Calculated properties

diamond cubic Si, point defect Ta_Si, charge 0, spin 1/2, about D2d symmetry, nucleus: Si with 4 Si at 2.35 to 2.36 Å, 3.9 Å from the atom with the most spin, mean of 8 alike by PBEsol on HSE06 geometries (remark: the isotropic part lacks core polarization) → isotropic ²⁹Si hyperfine parameter A_iso -40.0 MHz, anisotropic HF interaction constant b for ²⁹Si (defined by A∥ = a + 2b) -1.05 MHz
4H-SiC, B_C–N_C pair, 4H polytype, charge +1, spin 1/2, on the hexagonal site of C and the quasi-cubic site of C, about C1 symmetry, nucleus: Si with 3 C at 1.87 to 1.91 Å and 1 B at 1.98 Å, 1.98 Å from the atom with the most spin by HSE06 hybrid DFT (remark: the isotropic part lacks core polarization) → isotropic ²⁹Si hyperfine parameter A_iso 0.61 MHz, anisotropic HF interaction constant b for ²⁹Si (defined by A∥ = a + 2b) -11.7 MHz
α-quartz SiO2 (P3_221), Ge_Si–O_i pair, charge -1, spin 1/2, about C1 symmetry, nucleus: Si with 5 O at 1.64 to 1.79 Å, 1.7 Å from the atom with the most spin by PBEsol on HSE06 geometries (remark: the isotropic part lacks core polarization) → isotropic ²⁹Si hyperfine parameter A_iso 34.6 MHz, anisotropic HF interaction constant b for ²⁹Si (defined by A∥ = a + 2b) -1.11 MHz
β-Si3N4 (P6_3/m), point defect Cr_Si, charge -1, spin 3/2, about Cs symmetry, nucleus: Si with 4 N at 1.68 to 1.76 Å, 3.0 Å from the atom with the most spin, mean of 2 alike by HSE06 hybrid DFT (remark: the isotropic part lacks core polarization) → isotropic ²⁹Si hyperfine parameter A_iso -3.14 MHz, anisotropic HF interaction constant b for ²⁹Si (defined by A∥ = a + 2b) -0.75 MHz